Ga2AgLiS4 [I-42m] by evGW0@r2SCAN -> calculated direct band gap 3.037 eV